## monoclinic CuP2O6 (cupric metaphosphate) in C2/c, no. 15
r2SCAN+U results
average volume per atom: 11.3 Å³ per atom

## hexagonal BFe4Zr in P6/mmm, no. 191
DFT (r2SCAN) results
average volume per atom: 12.3 Å³ per atom

## SrSc2(SeO3)4 in P-1
DFT (r2SCAN) results
average volume per atom: 15.2 Å³ per atom

## tetragonal FeMnPt6 in P4/mmm, no. 123
DFT (r2SCAN) results
average volume per atom: 14.8 Å³ per atom